Calculated properties

crystal, system, method, result
gaseous MnMe⁻, "sextet, anion of: methylmanganese", ωB97X-D3(BJ), d(Mn–C) 2.167 angstrom
gaseous MnCpF, name: (cyclopentadienyl)fluoromanganese, ωB97X-D3(BJ), Mn–C distance (center to ligand) 2.342 angstrom; d(Mn–F) 1.829 angstrom; Cp(centroid)–Mn–F angle 180 degrees